- orthorhombic Sn3Ge3Si2 in Pmm2, Sn-site Ga (next to 4 Si), 1/12 substitution: DFT (r2SCAN) ΔE_sub -0.25 eV
- orthorhombic Hg2ZnS3 in Cmc21, (010)-oriented surface, thickness t = 7.0 Å: DFT (r2SCAN) E_surf 0.27 J/m²
- tetragonal ZrTi2AgN in P4/mmm: DFT (PBEsol) density of electronic states g(E) within roughly 0.4 eV on either side of the Fermi level 0.795 states/eV per atom, G_H 88.33 GPa, VRH Young's modulus 226.3 GPa, elastic constant C11 313.9 GPa, elastic constant C12 110.9 GPa, elastic constant C13 88.27 GPa
- rhombohedral Zr3Ir4 in R-3, Ir-site Au (14-fold site), 1/16 substitution: DFT (r2SCAN) lattice constant a 12.33 Å, unit-cell parameter c 5.586 Å, average distance from the dopant site to its 14 nearest neighbors 3.018 Å, volume change per atom 0.656 %
- orthorhombic SrCa2Pt in Pnma, neutral native Ca interstitial, cell size N_atoms = 32: DFT (r2SCAN) (remark: doubtful: the moment doesn't fit the electron count, so bands are partly filled on this k-mesh) total spin moment per cell 1.75 μB, highest spin moment of any atom 0.045 μB
- Pb2O3, (001) film, about 9 Å thick: SCAN+rVV10 calculated min. direct gap 0.949 eV
- rhombohedral HgMgTe2 in R3m, (11-20)-oriented surface, thickness t = 9.2 Å: WC (remark: doubtful: it includes the strain energy of another functional's geometry) E_surf 0.29 J/m²
- SrNiSi2, (11-20) slab, ~10 Å thick, indexed on the ordered crystal's axes, outermost Ni replaced by Pt: hybrid DFT (HSE06) (remark: doubtful) density of electronic states g(E) within roughly 0.2 eV on either side of the Fermi level 0.294 states/eV per atom
- rhombohedral CoAg2Cu in R3m, (11-20)-oriented surface, thickness t = 6.8 Å: DFT (r2SCAN) magnetization M 0.48 Bohr magnetons per atom
- tetragonal KRh2As2 in I4/mmm: PET-OMat-S (machine-learned potential) volume 22.2 Å³ per atom
- Ca5PdAu4 in P4/mmm, (110) surface, 10.0 Å film: DFT (r2SCAN) density of electronic states g(E) within roughly 0.2 eV on either side of the Fermi level 0.594 states/eV per atom
- IrRhZn4Si2 in P-6m2, (11-20) surface, 6.0 Å film: hybrid DFT (HSE06) (remark: doubtful: the cell's symmetry or starting geometry may have kept it from a lower structure) work function Φ 4.76 eV
- Sm2SbO2 in I4/mmm, (101) surface, 3.7 Å film: DFT (PBEsol) work function Φ 3.80 eV
- tetragonal RuPtNi2 in I-4m2, (100)-oriented surface, thickness t = 5.4 Å: DFT (r2SCAN) E_surf 2.63 J/m²
- orthorhombic Ag2SiTe3 in Imm2, (010)-oriented surface, thickness t = 12.9 Å: DFT (r2SCAN) E_surf 0.19 J/m²
- triclinic niobium oxydibromide (NbOBr2) in P-1, atomically thin sheet, number of layers: 2: rev-vdW-DF2 electron affinity 5.12 eV
- monoclinic Pt2Ni6Ge3Si5 in Pm, neutral Ni vacancy (site 5 of 6), cell size N_atoms = 32: r2SCAN+rVV10 density of electronic states g(E) within roughly 0.4 eV on either side of the Fermi level 0.297 states/eV per atom
- Y2HfGa2 in P4/mbm, (100) surface, 7.3 Å film: hybrid DFT (HSE06) density of electronic states g(E) within roughly 0.2 eV on either side of the Fermi level 0.700 states/eV per atom
- NiB in I41/amd: HSEsol calculated band-gap energy 0.00 eV [experiment: NiB (Cmcm): band gap = 0 eV (metallic, no gap)]
- Mn in R-3m: hybrid DFT (HSE06) density of electronic states g(E) within roughly 0.2 eV on either side of the Fermi level 0.806 states/eV per atom, mean Fermi velocity ⟨v_F⟩ 4.005 10⁵ m/s
- monoclinic ScIn7N8 in C2/m, N-site C (site 1 of 4), 1/16 substitution: DFT (r2SCAN) lattice constant a 21.58 Å, cell length b 3.294 Å, unit-cell parameter c 5.673 Å, average distance from the dopant site to its 6 nearest neighbors 2.321 Å, volume change per atom 0.717 %
- orthorhombic TlCuZrSe3 in Cmcm: DFT (LDA) (remark: doubtful: it includes the strain energy of another functional's geometry) E_form -0.86 eV/atom
- monoclinic Sn4Ge4S3Se5 in Pm, Se-site Cl (site 4 of 5), 1/10 substitution: r2SCAN+rVV10 lattice constant a 9.153 Å, cell length b 3.843 Å, unit-cell parameter c 11.10 Å, average distance from the dopant site to its 3 nearest neighbors 2.880 Å, volume change per atom -0.301 %
- monoclinic K4AuCuAs2 in C2/m: DFT (r2SCAN) θ_D from elastic constants 185.4 K